Calculated properties

Crystal & Space group & Theory & Electric field gradient V$_{zz}$ at Cs [×10²¹ V/m²] & η$_Q$(Cs) & abs(C$_Q$) for Cs [MHz] & Highest pure quadrupole resonance frequency of cesium [MHz] & Electric field gradient V$_{zz}$ at Sc [×10²¹ V/m²] & η$_Q$(Sc) \\
\hline
CsScMo$_2$O$_8$ & P$\bar{3}$m1, No. 164 & r2SCAN & -4.41 & 0.00 & 0.366 & 0.078 & -0.66 & 0.00 \\